r2SCAN+SOC gives a neutral indium vacancy defect (site 1 of 3) in AlIn5Sb6 (space group P-4m2, tetragonal) (24-atom cell, from the pure elements) (remark: doubtful: it includes the strain energy of another functional's geometry) a formation energy of 2.78 eV. DFT-PBEsol predicts that a neutral ruthenium vacancy defect in RuTa2W2 (space group I4/mmm, tetragonal) (25-atom cell, from the pure elements) has a formation energy of 2.33 eV. r2SCAN+D3(BJ) gives the neutral tin self-interstitial in Ge2Sn3 (space group I-4m2, tetragonal) (30-atom cell, Sn-rich) (remark: doubtful: it includes the strain energy of another functional's geometry) a formation energy of 2.59 eV. DFT-PBEsol predicts that a neutral La vacancy in BaLaTe2 (space group P4/mmm) (32-atom cell, from the pure elements) has a formation energy of 1.88 eV. DFT (LDA) gives a neutral P vacancy (site 1 of 2) in Ga3Al2P3Sb2 (space group Cm) (30-atom cell, from the pure elements) (remark: doubtful: it includes the strain energy of another functional's geometry) a formation energy of 3.57 eV. PET-OMAD-S (machine-learned potential) gives the neutral hydrogen interstitial in RhSb2Zr6 (space group P31m, trigonal) (27-atom cell, from the pure elements) a formation energy of -0.67 eV. DFT-PBEsol predicts that the neutral boron interstitial in CuIr3La2P4 (space group P-4m2, tetragonal) (30-atom cell, from the pure elements) has a formation energy of 1.45 eV. r2SCAN-L predicts that a neutral sulfur vacancy defect (site 3 of 3) in Ba2HfS4 (space group P2_1/m, monoclinic) (28-atom cell, from the pure elements) (remark: doubtful: it includes the strain energy of another functional's geometry) has a formation energy of 4.66 eV. vdW-DF3-opt1 gives a neutral silver vacancy defect (site 1 of 2) in Ag3I4Li (space group I-42m, tetragonal) (32-atom cell, from the pure elements) (remark: doubtful: it includes the strain energy of another functional's geometry) a formation energy of 0.78 eV. AM05 predicts that a neutral magnesium vacancy defect (site 5 of 5) in BiInMg14 (space group P4/mmm, tetragonal) (32-atom cell, from the pure elements) (remark: doubtful: it includes the strain energy of another functional's geometry) has a formation energy of 0.74 eV. optB88-vdW predicts that the neutral lead self-interstitial in Pb4Se3Te (space group Cmmm, orthorhombic) (32-atom cell, from the pure elements) has a formation energy of 2.43 eV. DFT-PBEsol gives a neutral rhodium vacancy defect (site 2 of 3) in Mo3Rh5 (space group Amm2, orthorhombic) (32-atom cell, Rh-rich) a formation energy of 2.96 eV.